Computed values

When diffusion of the pair of substitutional Ti and a vacancy on Al sites in bulk Al3Sc is calculated with RPBE (remark: the same calculation in r2SCAN missed its lab check; not relaxed in its magnetic state), the migration energy is 1.01 eV.

When N migration by the vacancy mechanism in MgO in Fm-3m (path: the lowest for long-range travel, on O's site, paired with a vacancy of O, charge -1) is calculated with GGA-PBEsol (remark: not checked against measurements), the migration barrier is 4.64 eV.

When diffusion of interstitial Cd in TiAlN2 in I41/amd (alloy with an ordered atomic arrangement) is calculated with RPBE on r²SCAN geometries (remark: not checked against measurements; a lower, disordered structure isn't counted), the activation energy for migration in the [100] direction is 1.83 eV, the migration energy for three-dimensional diffusion is 2.40 eV and the highest saddle-point energy along the Cd diffusion path relative to bulk Cd is 13.52 eV.

When diffusion of interstitial Cd in IrSi (iridium monosilicide) in Pnma (c > a > b) is calculated with PBEsol on r²SCAN geometries (remark: not checked against measurements), the activation energy for migration in the [010] direction is 1.55 eV, the migration energy for three-dimensional diffusion is 1.97 eV and the highest saddle-point energy along the Cd diffusion path relative to bulk Cd is 5.10 eV.

We ran PBEsol on r²SCAN geometries on vacancy-assisted Y migration in TaSi2 (tantalum disilicide) in P6222 (substituting for Ta, as a complex with a vacant Ta site) (remark: not checked against measurements; an upper bound; activation energies built on it missed their lab check) and found that its activation energy for migration in the [001] direction is 5.78 eV, its upper bound on the barrier to 3D long-range migration, Em is 5.78 eV and its maximum saddle-point energy of the dopant-moving jumps, with the lowest dopant–vacancy pair as zero is 5.12 eV.

When diffusion of the pair of substitutional Cl and a vacancy on Ir sites along the Σ5 (310)[001] symmetric tilt grain boundary in CsCl-type IrAl is calculated with r2SCAN meta-GGA (remark: not checked against measurements; a lower path may exist), the energy barrier to migration along [001] is 3.08 eV.

We ran RPBE on r²SCAN geometries on vacancy-assisted Rh migration in TiSi (titanium monosilicide) in Pnma (replacing silicon, paired with a silicon vacancy, with b < c < a) (remark: not checked against measurements; an upper bound; activation energies built on it missed their lab check) and found that its activation energy for migration in the [010] direction is 2.10 eV, its upper bound on the barrier to 3D long-range migration, Em is 2.76 eV and its maximum saddle-point energy of the dopant-moving jumps, with the lowest dopant–vacancy pair as zero is 1.61 eV.

When vacancy-assisted Fe migration in NiSi2 (nickel disilicide) in Fm-3m (substituting for Ni, as a complex with a vacant Ni site) is calculated with r2SCAN meta-GGA (remark: not checked against measurements; activation energies built on it missed their lab check), the migration energy for three-dimensional diffusion is 4.44 eV and the maximum saddle-point energy of the dopant-moving jumps, with the lowest dopant–vacancy pair as zero is 4.44 eV.

When diffusion of interstitial Pd in Ta (elemental tantalum) in Im-3m is calculated with PBEsol on r²SCAN geometries (remark: not checked against measurements; activation energies built on it missed their lab check), the migration energy for three-dimensional diffusion is 0.16 eV.

When diffusion of the interstitial H along the coincidence interface of Al3Sc(111) with Ti(0001) (coincidence lattice with 1:4 surface cells, θ = 0°, ε(Ti) = -1.6%, -1.6%) is calculated with RPBE (remark: the same calculation in r2SCAN missed its lab check; an idealized interface), the energy barrier to migration along [10-1] is 0.81 eV, the energy barrier to migration along [-12-1] is 0.81 eV, the migration barrier along the easiest direction, referenced to bulk is 0.67 eV and the migration barrier in the easiest direction minus the bulk's, plus the segregation energy is -0.67 eV.

When Ti migration by the vacancy mechanism in Au in Fm-3m (on Au's site, paired with a vacancy of Au) is calculated with RPBE on r²SCAN geometries (remark: not checked against measurements; sensitive to the numerical settings; a moment differs between the k-meshes), the migration energy for three-dimensional diffusion is 1.09 eV.

We ran r2SCAN meta-GGA on diffusion of interstitial As in zircon (ZrSiO4) (path: the lowest for long-range travel along one line, charge +3) (remark: not checked against measurements) and found that its migration barrier is 1.32 eV.